DFT results

When the neutral Ge self-interstitial in diamond-cubic Ge (Fd-3m) (32-atom cell) is calculated with r²SCAN (remark: doubtful: the moment doesn't fit the electron count, so bands are partly filled on this k-mesh), the total spin magnetic moment of the cell is 1.085 μB and the maximum local spin moment is 0.110 μB.
When rhombohedral Ge7 Si4 Sn3 (R3m) is calculated with GFN1-xTB (tight binding), the bulk modulus K is 67 GPa.
When a sheet of As2Se3 is calculated with PBE, the EA is 3.7 eV.
When a two-dimensional (2D) nanosheet of orthorhombic Cl2 Cu2 P2 W1 (Fmm2) (3 layers) is calculated with PBE+D3(BJ), the cleaving energy is 0.5 J/m^2.